Computed values

formula & symmetry & case & functional & result \\
\hline
InGa3As4 & Pmm2 & - & HSE06 hybrid DFT & minimum optical phonon frequency ω_min at the Γ point (imaginary modes negative) 60.26 1/cm \\
Sr2GeS4 & P21/m & - & AM05 & calculated direct gap Eg,dir 2.178 eV \\
CsRbH2 & R3m, #160 & - & MACE-MPA-0 (machine-learned potential) & average volume per atom 29.0 Å³/atom \\
BaMg4Ga2Pb & P4/mmm, #123 & - & GGA-PBEsol & bulk modulus B0 40 GPa \\
SrCrF6 & P312, #149 & at the lattice parameters of SrMoF6 & PBEsol+U & highest spin moment of any atom 1.777 μB \\
Sc3ZnIn2 & P4/mmm & - & r²SCAN+D3(BJ)+SOC & average volume per atom 20.5 Å³/atom \\
Ta4Nb2Mo3W3 & I4/mmm, #139 & - & GGA-PBEsol & bulk modulus B0 251 GPa \\
PtCu2Zn3 & P4/mmm & - & HSE06 hybrid DFT & E_f -0.31 eV atom⁻¹ \\
Na3TaSe3S & Cm, #8 & - & HISS & electron effective mass m* 0.97 m₀ \\
BaAgGa3 & Fmm2, #42 & - & r²SCAN+D4 & average volume per atom 22.6 Å³/atom \\
TiCu3 & Pm-3m, #221 & - & r²SCAN+rVV10 & DOS near EF (about ±0.4 eV) 1.083 states/eV per atom; spin polarization near EF 31.35 %; highest spin moment of any atom 0.931 μB \\
Ga2O3 & Pbcn & +2% biaxial strain in the (100) plane, other dimensions held & GGA-PBEsol & energy difference ΔE with respect to the unstrained lattice 11.00 meV/atom; half-trace of the in-plane stress tensor (compression negative) 8.824 GPa \\